formula & space group & case & method & remark & isotropic ¹⁷⁷Hf hyperfine coupling a [MHz] & axial ¹⁷⁷Hf hyperfine coupling b (A∥ = a + 2b) [MHz] \\
\hline
ZrHfO4 & No. 7 & Y_Hf-F_O pair, polar orthorhombic phase, Hf and Zr in alternate (001) planes, charge -1, spin 1/2, on the O site with 1 Hf and 2 Zr at a mean 2.11 Å, about C1 symmetry, nucleus: Hf with 7 O at 2.05 to 2.25 Å, 3.23 Å from the atom with the most spin & DD-PBE0 on HSE06 geometries & hardly checked against measurements for such a metal; this charge is never the stable one; the isotropic part lacks core polarization & -7.52 & 3.31 \\
monoclinic HfO2 & No. 14 & H_i-Y_Hf pair, charge -1, spin 1/2, about C1 symmetry, nucleus: Hf with 7 O at 2.07 to 2.25 Å, 3.19 Å from the atom with the most spin & r2SCAN on HSE06 geometries & hardly checked against measurements for such a metal; this charge is never the stable one; the orbital term is left out, and may be large; the isotropic part lacks core polarization & -25.1 & 5.14 \\